DFT results

At the r²SCAN level, an O atom (neighbours Ga at 1.89 Å (which has 4 O), In at 2.22 Å (5 O), In at 2.22 Å (6 O), In at 2.27 Å (5 O); 2.71 Å from the defect) at an O vacancy (charge +1; the missing O was bonded to 2 In and 2 Zn; nearest metals Zn at 1.8 Å, In at 2.0 Å, Zn at 2.1 Å, In at 2.4 Å and Ga at 3.4 Å) in InGaZnO4 (amorphous, quench rate = 270 K/ps) (remark: not checked against measurements; a learned potential made the glass; it may ionize in a larger cell; this form is never the stable one in HSE06) shows an isotropic ¹⁷O hyperfine coupling of -61.2 MHz, a principal ¹⁷O hyperfine value (smallest in size) of -53.9 MHz, a principal ¹⁷O hyperfine value (middle in size) of -54.2 MHz and a principal ¹⁷O hyperfine value (largest in size) of -75.4 MHz.